Computed values

PET-OMat-S (machine-learned potential) predicts that ScPb3B3 (scandium lead boride) in R3m, rhombohedral (remark: without LO-TO splitting) has a highest phonon wavenumber at q = 0 (without LO–TO splitting) of 973 cm⁻¹. DFT-PBE gives AuAg2Sb in P3m1 (remark: without LO-TO splitting) a highest phonon wavenumber at q = 0 (without LO–TO splitting) of 148 cm⁻¹.